Calculated properties

crystal & space group & system & functional & remark & mean rate of pure mass-difference scattering of phonons by defects at 2 THz [ns⁻¹] & mean rate of pure mass-difference scattering of phonons by defects at 3 THz [ns⁻¹] & mean rate of pure mass-difference scattering of phonons by defects at 4 THz [ns⁻¹] & mean rate of pure mass-difference scattering of phonons by defects at 6 THz [ns⁻¹] & mean rate of pure mass-difference scattering of phonons by defects at 8 THz [ns⁻¹] & mean rate of pure mass-difference scattering of phonons by defects at 12 THz [ns⁻¹] \\
\hline
3C-SiC & F$\bar{4}$3m, no. 216 & gallium on the carbon site (Ga$_{\mathrm{C}}$), charge -1, defect conc. 1E20 cm-3, w/o free-carrier scattering & r²SCAN + T-matrix and Boltzmann transport & this method missed its lab check on dopants that give free carriers & 0.32 & 2.1 & 9.7 & 160 & 120 & 57 \\